Simulation summary

compound	space group	system	experiment	method	remark	result
HfTiGe2	P2_1/m	(010) face, 7.6 Å film	-	DFT (PBEsol)	-	specific surface energy 1.7 J/m2
LiTi2O4	Imm2	(010) face, 4.0 Å film	-	DFT (PBEsol)	-	work function φ 2.6 eV
MgZnO2	Cmmm	(010) surface, 11.6 Å film	-	DFT-LDA	-	work function φ 5.3 eV
GaAl2N3	P3m1	neutral Al-on-Ga antisite (site 1 of 2), 48-atom cell, from the pure elements	-	r2SCAN meta-GGA	doubtful: it includes the strain energy of another functional's geometry	defect formation enthalpy ΔHf -2.1 eV
rock-salt lanthanum monoantimonide	Fm-3m	(001) face, 9.8 Å film	-	DFT (PBE)	-	specific surface energy 0.5 J/m2
cubic diamond (carbon)	-	(111) face, 14.4 Å film, hydrogen-capped	bulk C (diamond, Fd-3m): band gap 5.33 eV (298 K)	RPBE+D3	-	theoretical energy gap 2.5 eV
Li8S3O	Pm-3m	arsenic on the oxygen site (As_O), 1 in 4	-	r2SCAN meta-GGA	-	total spin magnetic moment of the cell 1 μ_B; largest local spin magnetic moment μ_spin 0.317 μ_B
Ti3CN2	C2/c	(010) surface, 13.5 Å film	-	DFT (PBE)	-	work function φ 3.3 eV
Hf2VC3	C2/m	(100) face, 6.8 Å film	-	DFT (PBE)	-	average DOS within approximately ±0.2 eV of the Fermi level 0.281 states/eV per atom
tantalum(V) oxide (Ta2O5)	-	(010) film, about 13 Å thick, with Se for the outermost O	-	DFT (PBE)	-	work function φ 4.3 eV
wurtzite beryllium selenide	-	(11-20) face, 3.7 Å film	-	DFT-LDA	-	ionization energy 6.7 eV
molybdenum dioxydichloride (MoO2Cl2)	Pmc2_1	-	MoO2Cl2 (phase not stated): density 3.31 g/cm³ (290 K)	rev-vdW-DF2	-	mass density 2.760 g/cm3; nearest-neighbor distance averaged over all atoms 1.964 angstrom; a-axis lattice constant 7.902 angstrom; b lattice parameter 3.922 angstrom; c-axis lattice parameter 7.720 angstrom; average distance between Mo and its 2 nearest neighbours 1.741 angstrom
calcium fluoride hydride (CaHF)	F-43m	(110) face, 7.7 Å film	-	DFT (PBEsol)	-	ionization energy 4.9 eV
HfTaSi	Pnma	(010) face, 7.2 Å film	-	DFT (PBEsol)	-	work function φ 3.9 eV
NbW	Cmmm	(100) surface, 8.0 Å film	-	DFT (PBEsol)	-	specific surface energy 3.5 J/m2
zinc-blende tantalum monocarbide	-	(110) face, 10.2 Å film	TaC (Fm-3m): work function 3.93 eV (298 K)	WC	-	work function φ 3.9 eV
TaNbTe8	P422	-	-	SevenNet-0 (machine-learned potential)	doubtful: the cell and its end members may not have kept one structure	mixing energy relative to NbTe4 and TaTe4 in the P4/mcc structure -0.842 meV/atom
GeSiO4	Pmn2_1	(100) face, 4.2 Å film	-	HSE06@PBE	-	theoretical lowest direct bandgap 2.071 eV
Mg6SbAs3	Cm	neutral Mg vacancy (site 1 of 6), 30-atom cell	-	HSE06 hybrid DFT	doubtful	total spin magnetic moment of the cell 0.000 μ_B
InGaN2	P3m1	neutral nitrogen-site vacancy (V_N) (next to 1 Ga and 3 In), under +1.5% of biaxial strain in the (0001) plane (on the ordered crystal's own axes), 32-atom cell, from the pure elements	-	DFT (PBEsol)	-	defect formation enthalpy ΔHf 1.8 eV
CuIn2	C2/m	(010) face, 3.5 Å film	-	RPBE	-	work function φ 3.7 eV
FeTeS	Pmn2_1	-	-	DFT (PBEsol)	-	theoretical lowest direct bandgap 0.486 eV
TiTaRu2	Fm-3m	(110) face, 4.4 Å film	-	DFT (PBE)	doubtful	average DOS within approximately ±0.2 eV of the Fermi level 0.809 states/eV per atom
ZrCuSn2	P4/nmm	(100) face, 6.2 Å film	-	DFT (PBEsol)	-	average DOS within approximately ±0.2 eV of the Fermi level 0.828 states/eV per atom
CdZnO2	Cm	(010) face, 6.8 Å film	-	HSE06 hybrid DFT	-	theoretical energy gap 2.3 eV
Ca4SiGe	P4/mmm	(101) face, 4.1 Å film	-	PBE0@PBE	-	electron affinity (EA) 1.7 eV
In2GaAs2Sb	P3m1	tin on the indium site (Sn_In) (next to 4 As), 25% Sn	-	DFT (PBEsol)	-	average DOS within approximately ±0.4 eV of the Fermi level 0.203 states/eV per atom
L12 AuAg3	Pm-3m	(111) surface, 9.6 Å film	-	WC	-	work function φ 4.7 eV
Y2Sc2AlInN6	P2/m	-	-	MACE-MPA-0 (machine-learned potential)	-	V/N 12 A^3/atom
Hf2GaSb3	P-4m2	neutral Sb-on-Hf antisite, 24-atom cell, from the pure elements	-	r2SCAN meta-GGA	-	defect formation enthalpy ΔHf 3.5 eV
In4N3Cl3	Cm	-	-	MACE-MPA-0 (machine-learned potential)	doubtful: it relaxed to a cell whose proportions differ from the given one's by over 8%	V/N 22 A^3/atom
hafnium dioxide (HfO2)	P4_2/nmc	(100) face, 7.0 Å film	-	MS2	-	ionization energy 5.8 eV